Calculated properties

## clean TiN(100) surface, reaction RuO4 → RuO3* + O* at a full inhibitor layer of benzaldehyde (bound by benzaldehyde → benzaldehyde*; 2.2 per nm²), less one molecule per cell,, 1.78 nm² supercell, gas pressure 10 Pa
transition-state theory on r2SCAN+rVV10 results
remark: not checked against measurements; from a constrained structure, not a true saddle; its electronic state is in doubt; other bonds change too; with estimated vibrations
log10 kr (reverse reaction, kr in s⁻¹) at 250 °C: -2.7

## bare W(110), reaction Mo(cht)(CO)3 → Mo(cht)(CO)2* + CO* (Mo(cht)(CO)3 = tricarbonyl(cycloheptatriene)molybdenum) at a full inhibitor layer of butanal (bound by butanal → C4H7O* + ½ H2; 4.0 per nm²), less one molecule per cell,, 1.48 nm² cell, gas at 10 Pa
transition-state theory on optB88-vdW//r2SCAN+rVV10 results
remark: not checked against measurements; a higher saddle may lie on the way; a spectator ligand has slipped on or left its metal; from a constrained structure, not a true saddle; the inhibitors move aside, over an unknown barrier; with estimated vibrations
log10 kr (reverse reaction, kr in s⁻¹) at 250 °C: 7.6

## bare copper(100), reaction MoCl5 → MoCl4* + Cl* at a full inhibitor layer of aniline (bound by aniline → C6H6N* + ½ H2; 3.9 per nm²), 1.01 nm² supercell, gas pressure 10 Pa
transition-state theory on optB88-vdW//r2SCAN+rVV10 results
remark: not checked against measurements; from a constrained structure, not a true saddle; the inhibitors move aside, over an unknown barrier; the top may be a constrained point on the way into the layer; with estimated vibrations
log10 kr (reverse reaction, kr in s⁻¹) at 400 °C: -0.6

## bare molybdenum(110), reaction MoO2Cl2 → MoOCl2* + O* at a full inhibitor layer of (dimethylamino)dimethyl(octyl)silane (bound by SiMe2(nOct)(NMe2) → SiC12H28N* + ½ H2; 2.6 per nm²), 1.54 nm² supercell, gas pressure 10 Pa
transition-state theory on r2SCAN+rVV10 results
remark: not checked against measurements; from a constrained structure, not a true saddle; other bonds change too; the top may be a constrained point on the way into the layer; with estimated vibrations
log10 kr (reverse reaction, kr in s⁻¹) at 400 °C: -12.5